Calculated properties

Calculations on the (110) surface of orthorhombic ordered InTe$_{0.5}$S$_{0.5}$ (space group Pmn2$_{1}$, no. 31) (film thickness 9.4 Å) with AM05 yield an E$_{vac}$ − E$_{VBM}$ of 4.9 eV. With sX-LDA, we obtain for the (110) surface of cubic HfNH (space group F$\bar{4}$3m, no. 216) (film thickness 7.0 Å) an E$_{vac}$ − E$_{VBM}$ of 5.1 eV. With r2SCAN+D4, we obtain for the (100) surface of monoclinic Bi$_{2}$O$_{2}$Se (bismuth oxyselenide) (space group C2/c, no. 15) (film thickness 16.5 Å) an E$_{vac}$ − E$_{VBM}$ of 4.6 eV. In the lab, Bi2O2Se (I4/mmm) shows an ionisation energy of 5.1 eV (n-type, valence band level). With LDA, we obtain for the (010) surface of monoclinic Bi$_{3}$InS$_{6}$ (space group P2$_{1}$/m, no. 11) (film thickness 6.0 Å) an E$_{vac}$ − E$_{VBM}$ of 5.7 eV. With sX-LDA, we obtain for a 2D form of monoclinic ordered WSe$_{1.5}$Te$_{0.5}$ (space group P2/m, no. 10) (1L) (remark: doubtful) an E$_{vac}$ − E$_{VBM}$ of 5.7 eV. Calculations on the (001) surface of monoclinic KAl$_{2}$NbO$_{6}$ (space group C2/c, no. 15) (film thickness 5.7 Å) with HISS+SOC yield an E$_{vac}$ − E$_{VBM}$ of 7.7 eV. Calculations on the (001) surface of monoclinic CsAuSe$_{2}$S (space group C2/c, no. 15) (film thickness 7.0 Å) with r2SCAN yield an E$_{vac}$ − E$_{VBM}$ of 5.0 eV. Calculations on the (010) surface of monoclinic Pb$_{5}$SnTe$_{6}$ (space group C2/m, no. 12) (film thickness 13.6 Å) with BEEF-vdW yield an E$_{vac}$ − E$_{VBM}$ of 4.8 eV. Calculations on the (11$\bar{2}$0) surface of rhombohedral La$_{2}$NiTiO$_{6}$ (space group R$\bar{3}$, no. 148) (film thickness 11.1 Å) with r2SCAN (remark: not the ground state) yield an E$_{vac}$ − E$_{VBM}$ of 5.3 eV. With sX-LDA, we obtain for the (110) surface of tetragonal Ag$_{2}$SiAs$_{2}$ (space group I$\bar{4}$2d, no. 122) (film thickness 7.2 Å) an E$_{vac}$ − E$_{VBM}$ of 5.4 eV. Calculations on the (10$\bar{1}$0) surface of trigonal Ga$_{3}$N$_{2}$P (space group P31m, no. 157) (film thickness 15.3 Å) with PBEsol yield an E$_{vac}$ − E$_{VBM}$ of 5.4 eV. With r2SCAN, we obtain for the (11$\bar{2}$0) surface of rhombohedral Ga$_{3}$Al$_{2}$P$_{3}$Sb$_{2}$ (space group R3m, no. 160) (film thickness 6.1 Å) an E$_{vac}$ − E$_{VBM}$ of 5.3 eV. Calculations on the (11$\bar{2}$0) surface of rhombohedral BaSnO$_{3}$ (barium tin oxide) (space group R$\bar{3}$, no. 148) (film thickness 5.7 Å) with AM05 yield an E$_{vac}$ − E$_{VBM}$ of 4.8 eV. Experiment gives BaSnO3 (Pm-3m) an ionisation energy of 7.01 eV. Calculations on the (11$\bar{2}$0) surface of rhombohedral KBiSSe (space group R3m, no. 160) (film thickness 10.4 Å) with rMS-RPBEl yield an E$_{vac}$ − E$_{VBM}$ of 4.4 eV. Calculations on the (100) surface of Hf2N2Se (space group Immm) (12.4 Å film) with TM yield an E$_{vac}$ − E$_{VBM}$ of 4.1 eV. Calculations on the (100) surface of orthorhombic KCO$_{2}$H (space group Cmcm, no. 63) (film thickness 5.8 Å) with HISS yield an E$_{vac}$ − E$_{VBM}$ of 8.8 eV.